Simulation summary

Formula  Space group  System  Functional  Remark  Result
Cu2CdSiS2Se2  C2  Hg at the Cd position, 1 out of 4  r2SCAN  -  cell parameter a 11.88 Å; unit-cell parameter b 5.595 Å; cell length c 5.604 Å; doped-site bond distance d_avg, averaged over the 4 nearest neighbours 2.628 Å; relative change in mean atomic volume 0.165 %
CaVGe3  P6_3/mmc  -  v2-sregTM  -  average DOS within approximately ±0.2 eV of the Fermi level 0.396 states/eV per atom
CoNiSi2  Pmc2_1  (010) slab, 11.5 Å slab  r2SCAN+rVV10  -  average DOS within approximately ±0.2 eV of the Fermi level 0.433 states/eV per atom
SrAl2As2  P6_3/mmc  -  MACE-MPA-0 (machine-learned potential)  -  formation energy -0.66 eV/atom
Hf4ZnInN2  P-6m2  -  N12  -  average DOS within approximately ±0.4 eV of the Fermi level 0.337 states/eV per atom
boron monoselenide  P-3m1  2D sheet, number of layers: 3  r2SCAN+D4  -  direction-averaged hole mass m_h (harmonic mean) 4.655 m_0
Hf2Zr3Sb3  P6_3/mcm  -  rev-vdW-DF2  -  average DOS within approximately ±0.4 eV of the Fermi level 0.842 states/eV per atom
La5GaAl2  I4/mcm  neutral La vacancy (6-fold site), 32 atoms per supercell  r2SCAN  -  average DOS within approximately ±0.4 eV of the Fermi level 0.931 states/eV per atom
GaO  -  (110) film, about 9 Å thick  HSE06  doubtful: a missing or small moment may come from starting with too little spin, or none  calculated band gap 0.00 eV
MgZrIrCo  F-43m  Ni at the Co position, 1 out of 8  PBEsol+DMFT  -  largest long-lived d-shell local moment in the paramagnetic state 0.389 μ_B; maximum instantaneous local moment of a d shell 1.458 μ_B
Y4PdZn2Al  R-3m  (10-10) surface, 7.2 Å film  HSEsol  -  average DOS within approximately ±0.2 eV of the Fermi level 0.687 states/eV per atom
Co3Ni2  R-3m  (0001) surface, 10.0 Å film  PBEsol+DMFT  -  largest long-lived d-shell local moment in the paramagnetic state 0.880 μ_B; maximum instantaneous local moment of a d shell 1.642 μ_B; ratio of the quasiparticle effective mass to the band mass 2.487
YGaAl2  P4/mmm  neutral Y self-interstitial, 32 atoms per supercell  PBEsol  -  average DOS within approximately ±0.4 eV of the Fermi level 0.421 states/eV per atom
Ga7N3Sb3As  P1  -  PET-OMAD-S (machine-learned potential)  -  speed of sound (shear waves, polycrystal) 2.686 km/s; Debye temperature from elastic wave velocities 335.8 K
Cs2Rb2RhO4  Cm  -  HSE06  -  mean atomic volume 23.5 Å^3/atom
MgCd2Te3  Cmc21  (110) surface, 13.5 Å film  HSE06  -  electron affinity 3.50 eV